DFT results

Task: estimate the PBEsol ΔSCF on r2SCAN+rVV10 geometries result for a surface Ti atom (bonded to H and 5 N; 0.1 Å below the adsorbate-free surface's top heavy atom) beside intact adsorbed SiH(NMe2)3 on clean TiN(100) surface (coverage 0.86 per nm²) (remark: its lab check passed, but had no case like this).
Answer: core-level Ti 2p3/2 binding-energy shift (relative to the substrate's own line) -0.02 eV

Task: estimate the r2SCAN ΔSCF on r2SCAN+rVV10 geometries result for a surface Ti atom (bonded to 8 Si, and to N of the adsorbate; 0.2 Å above the adsorbate-free surface's top heavy atom; one of 2 alike) beside intact adsorbed HfCp(NMe2)3 on TiSi2(001) (Strukturbericht C54, clean surface) (coverage 0.64 per nm²) (remark: its lab check passed, but had no case like this; the thin slab distorts; the surface is metastable, as it has a lower form; partly dissociated, with a bond stretched by over 18%).
Answer: core-level Ti 2p3/2 binding-energy shift (relative to the substrate's own line) 0.75 eV, initial-state part of the Ti 2p3/2 shift (relative to the substrate's own line) 1.13 eV and final-state (screening) part of the Ti 2p3/2 shift (relative to the substrate's own line) -0.38 eV